Computed values

Q: What does rev-vdW-DF2 give for the reaction Ir(EtCp)(cod)* → Ir(EtCp)* + cod* on Ir(111) precovered with 1.2 (EtCp) per nm² (1.61 nm² cell, cod: 1,5-cyclooctadiene) (remark: this method missed its lab check on clean surfaces' barriers; a lower path, on which other bonds change too, may exist; DFT didn't follow the whole path; it binds differently on the clean surface; the clean surface's value is doubtful)?
A: The TS energy shift, covered minus clean surface, gas-referenced is 0.50 eV.

Task: estimate the RPBE//rev-vdW-DF2 result for Ni(iPr-amd)2* → Ni(CH3CH(CH3)NC(CH3)NC(CH3)CH3)(iPr-amd)* + H* on Al/Ni-terminated NiAl(110) at a C2H5 precoverage of 4.9 nm⁻² (1.64 nm² cell, iPr-amd: N,N'-diisopropylacetamidinate) (remark: the barrier may be too high, as the path starts above the reactants' lowest state; the clean surface was searched harder than the layer; it binds differently on the clean surface).
Answer: TS energy shift, covered minus clean surface, gas-referenced 1.00 eV

Task: estimate the r2SCAN+rVV10//rev-vdW-DF2 result for the bond-breaking step CH3CH2OH* → CH3CHOH* + hydrogen adatom on molybdenum (110) with a preadsorbed C6H6 density of 1.7 nm⁻² (cell cross-section 1.75 nm^2) (remark: the same calculation in rev-vdW-DF2 missed its lab check on clean surfaces' barriers; the clean surface's cell may differ in width).
Answer: TS energy shift, covered minus clean surface, gas-referenced 0.15 eV

Q: What does optB88-vdW//rev-vdW-DF2 give for the reaction Si2Cl6* → 2 SiCl3* on Si-terminated tetragonal MoSi2(112) precovered with 3.0 (Cp) per nm² (cell cross-section 1.65 nm^2) (remark: the same calculation in rev-vdW-DF2 missed its lab check on clean surfaces' barriers; the surface itself rearranges; the layer rearranges into a higher form than its reference, and a lower one may exist; the search may have missed a lower arrangement of the layer; the clean surface's value is doubtful; DFT didn't follow the whole path; the clean surface's cell may differ in width; further bonds break past the saddle)?
A: The TS energy shift, covered minus clean surface, gas-referenced is 1.26 eV.

Q: What does optB88-vdW//rev-vdW-DF2 give for dissociation of adsorbed Si3H8 into SiH3SiH2SiH2* and H* on the Ru/Si-terminated (110) surface of CsCl-type RuSi at an O precoverage of 12.3 nm⁻² (cell cross-section 0.97 nm^2) (remark: the same calculation in rev-vdW-DF2 missed its lab check on clean surfaces' barriers; the layer has a lower arrangement that the search missed; the surface itself rearranges; counts from the reactant's rearranged layer; the search may have missed a lower arrangement of the layer; may include a further rebuilding of the surface; the clean surface was searched harder than the layer; it binds differently on the clean surface)?
A: The TS energy shift, covered minus clean surface, gas-referenced is 2.84 eV.

Q: What does r2SCAN+rVV10//rev-vdW-DF2 give for the bond-breaking step CH3CH2OH* → CH3CHOH* + hydrogen adatom on ruthenium (0001) with a preadsorbed CO density of 9.8 nm⁻² (cell cross-section 1.02 nm^2) (remark: the same calculation in rev-vdW-DF2 missed its lab check on clean surfaces' barriers; the barrier may be too high, as the path starts above the reactants' lowest state; it binds differently on the clean surface)?
A: The TS energy shift, covered minus clean surface, gas-referenced is 0.45 eV.

Task: estimate the r2SCAN+rVV10//rev-vdW-DF2 result for the conversion of adsorbed Rh(acac)3 into adsorbed Rh(acac)2 plus adsorbed acac on Rh(211) covered beforehand with 1.1 acac per nm² (1.78 nm² cell, acac: acetylacetonate) (remark: the same calculation in rev-vdW-DF2 missed its lab check on clean surfaces' barriers; DFT didn't follow the whole path; the slab's lower magnetic state isn't used; the clean surface's value is doubtful).
Answer: TS energy shift, covered minus clean surface, gas-referenced 0.68 eV

Task: estimate the optB88-vdW//rev-vdW-DF2 result for the surface step Ni(PF3)4(ads) → Ni(PF3)3(ads) + PF3(ads) on Ni/Si-terminated NiSi(111) with a preadsorbed PF3 coverage of 1.9 nm⁻² (cell cross-section 1.54 nm^2) (remark: the same calculation in rev-vdW-DF2 missed its lab check on clean surfaces' barriers; the clean surface was searched harder than the layer).
Answer: TS energy shift, covered minus clean surface, gas-referenced -0.12 eV

Q: What does RPBE//rev-vdW-DF2 give for the reaction Si3H8* → SiH3SiH2SiH2* + H* on Si-terminated IrSi(011) (axes b < a < c) precovered with 4.4 PF3 per nm² (1.57 nm² cell) (remark: it binds differently on the clean surface; the clean surface's value is doubtful)?
A: The TS energy shift, covered minus clean surface, gas-referenced is 1.77 eV.

Q: What does optB88-vdW//rev-vdW-DF2 give for TaI5(ads) → TaI4(ads) + I(ads) on TaSi2(10-12) (Si termination, Si precoverage 11.8 nm⁻²) (cell cross-section 1.53 nm^2) (remark: the same calculation in rev-vdW-DF2 missed its lab check on clean surfaces' barriers; the saddle has no imaginary mode on a rigid slab; the clean surface was searched harder than the layer; the clean surface's value is doubtful)?
A: The TS energy shift, covered minus clean surface, gas-referenced is 0.45 eV.

Task: estimate the optB88-vdW//rev-vdW-DF2 result for TiI* → Ti* + I* on Al3Ti(110), Al termination, C precoverage 10.7 nm⁻² (cell cross-section 1.4 nm^2) (remark: the same calculation in rev-vdW-DF2 missed its lab check on clean surfaces' barriers; the layer has a lower arrangement that the search missed; the surface itself rearranges; may include a further rebuilding of the surface).
Answer: TS energy shift, covered minus clean surface, gas-referenced -2.93 eV

Q: What does optB88-vdW//rev-vdW-DF2 give for N(CH3)2(ads) → CH3NCH2(ads) + H(ads) on NbSi2(10-12) (Si termination, Si precoverage 13.7 nm⁻²) (cell cross-section 1.53 nm^2) (remark: the same calculation in rev-vdW-DF2 missed its lab check on clean surfaces' barriers; the layer has a lower arrangement that the search missed; the surface itself rearranges)?
A: The TS energy shift, covered minus clean surface, gas-referenced is -0.09 eV.

Task: estimate the rev-vdW-DF2 result for the decomposition of SiH3CH3* to SiH2CH3* + H* over silicon-terminated Mo3Si(110) with preadsorbed chlorine (8.9 atoms/nm²) (cell cross-section 1.35 nm^2) (remark: this method missed its lab check on clean surfaces' barriers; the layer rearranges into a higher form than its reference, and a lower one may exist; only an estimate, as no saddle converged; it binds differently on the clean surface).
Answer: TS energy shift, covered minus clean surface, gas-referenced 1.87 eV

Q: What does rev-vdW-DF2 give for the surface reaction AlH(CH3)2(ads) → Al(CH3)2(ads) + H(ads) on Al/Sc-terminated Al3Sc(111) initially covered with N(CH3)2 at 4.3 per nm² (cell cross-section 1.16 nm^2) (remark: this method missed its lab check on clean surfaces' barriers; it binds differently on the clean surface)?
A: The TS energy shift, covered minus clean surface, gas-referenced is 0.27 eV.

Task: estimate the optB88-vdW//rev-vdW-DF2 result for the reaction SiH2Cl2* → SiH2Cl* + Cl* on Ni-terminated δ-Ni2Si(100) (axes b < a < c) precovered with 13.4 Si per nm² (cell cross-section 1.05 nm^2) (remark: the same calculation in rev-vdW-DF2 missed its lab check on clean surfaces' barriers; the surface itself rearranges; it binds differently on the clean surface).
Answer: TS energy shift, covered minus clean surface, gas-referenced 1.06 eV

Q: What does rev-vdW-DF2 give for the reaction RhF3* → RhF2* + F* on Al/Rh-terminated RhAl(110) precovered with 3.0 Cl per nm² (1.01 nm² cell) (remark: this method missed its lab check on clean surfaces' barriers; the saddle has no imaginary mode on a rigid slab; the saddle is mainly another motion than the bond's breaking; the clean surface's value is doubtful; further bonds break past the saddle)?
A: The TS energy shift, covered minus clean surface, gas-referenced is -0.86 eV.